Simulation summary

formula & symmetry & case & theory & remark & result & measured \\
\hline
Sc3HfSn2N2 & P3m1 & - & MACE-MPA-0 (machine-learned potential) & - & E_f -1.25 eV atom⁻¹ & - \\
HgZn2SeTe2 & Imm2 & - & hybrid DFT (HSE06) & - & theoretical energy gap 1.06 eV & - \\
Ta2Ti2VN5 & P-6m2 & - & PET-OMat-S (machine-learned potential) & - & volume 10.1 A^3/atom & - \\
Ta3Ir2NiZnAl2 & Amm2 & - & DFT-PBEsol & - & volume 14.9 A^3/atom & - \\
Y2S2BrI & Pmm2 & - & r2SCAN+rVV10 & doubtful & directionally averaged hole effective mass (harmonic mean) 0.615 m0 & - \\
MgZn5S4Se2 & P3m1 & - & optPBE-vdW & - & lowest zone-center optical phonon frequency (negative if imaginary) 38.44 cm-1 & - \\
Mo2GaC & R3m & - & r2SCAN+SOC & - & average DOS within approximately ±0.2 eV of the Fermi level 0.485 states/eV per atom; mean Fermi velocity ⟨vF⟩ 4.745 10⁵ m/s & - \\
aluminum monoxycarbide & R-3m & - & DFT (r2SCAN) & - & average electron effective mass 0.31 m0 & - \\
HfMn3CuZn & R3m & - & DFT (r2SCAN) & - & volume 12.9 A^3/atom & - \\
Cu4LiI5 & R-3m & - & DFT (r2SCAN) & - & E_f -0.35 eV atom⁻¹ & - \\
Hf2Cl4I3Br & P1 & - & rVV10 & - & E_f -1.70 eV atom⁻¹ & - \\
In3GaAlP5 & R3m & - & PET-MAD-S 1.6 (machine-learned potential) & - & elastic stiffness constant C44 32.15 GPa; VRH Poisson's ratio 0.279; empirically estimated Vickers hardness 5.446 GPa; aggregate compressional wave velocity VP 5.291 km s⁻¹; vt (polycrystal) 2.929 km s⁻¹; Debye temperature from elastic constants 338.9 K & - \\
scheelite-type lanthanum arsenate & - & - & BEEF-vdW & - & E_f -2.42 eV atom⁻¹ & LaAsO4 (P21/c): formation enthalpy = -1556.9 kJ/mol (298 K) \\
MgIn3O & Pm-3m & on the lattice of MgY3O & hybrid DFT (HSE06) & - & theoretical energy gap 0.00 eV & - \\
NS2O & P-1 & at 6 GPa & r2SCAN+D3(BJ) & - & lowest zone-center optical phonon frequency (negative if imaginary) 41.34 cm-1 & - \\
RhPt5 & C2/m & - & optPBE-vdW & - & E_f 0.00 eV atom⁻¹ & - \\
Cd2SSe & R3m & +3% biaxial strain in the (0001) plane & MS1 & - & theoretical direct band gap 1.039 eV & - \\
Ni2SnSb & R-3m & - & hybrid DFT (HSE06) & doubtful: it relaxed to a cell whose proportions differ from the given one's by over 8% & volume 17.3 A^3/atom & - \\
Zr3In2Al & P4/mmm & - & DFT-PBEsol & without LO-TO splitting & highest phonon wavenumber at q = 0 (without LO–TO splitting) 299 cm-1 & - \\
Na2AuH5 & I4mm & - & hybrid DFT (HSE06) & - & volume 12.7 A^3/atom & - \\
Al4NP3 & P-4m2 & on the lattice of Ga4NP3 & evGW@r2SCAN & - & theoretical direct band gap 2.237 eV & - \\
NbTa2W3 & Cmm2 & - & DFT-PBEsol & - & E_f -0.03 eV atom⁻¹ & - \\
AgBrCl & P21/m & +1% uniaxial strain along [010] & r2SCAN+D3(BJ) & - & theoretical energy gap 0.00 eV & - \\
La2Cr2O3S2 & I4/mmm & - & r2SCAN+rVV10 & not the ground state & total magnetic moment per atom 0.89 Bohr magnetons per atom & - \\
Cd2HgBe2Se5 & R3m & - & TPSS & doubtful: it includes the strain energy of another functional's geometry & E_f -0.48 eV atom⁻¹ & - \\
Nb6AlBi & Pm-3 & - & DFT (r2SCAN) & without LO-TO splitting & highest phonon wavenumber at q = 0 (without LO–TO splitting) 268 cm-1 & - \\
SrCu4As2 & R-3m & - & DFT (LDA) & - & average DOS within approximately ±0.2 eV of the Fermi level 0.244 states/eV per atom & - \\
CdHgS2 & R3m & - & hybrid DFT (HSE06) & - & theoretical direct band gap 1.101 eV & - \\
MgTiCu4 & Cmmm & - & DFT-PBEsol & - & bulk modulus B 129 GPa & - \\
MgHf3N4 & Pm-3m & +2.4% shear strain between [001] and [110] & DFT (r2SCAN) & - & theoretical energy gap 0.00 eV & - \\
BaVN3 & Cmcm & - & hybrid DFT (HSE06) & doubtful & theoretical energy gap 0.36 eV & - \\
MgSc2SiN4 & I-42m & - & hybrid DFT (HSE06) & - & theoretical energy gap 3.65 eV & - \\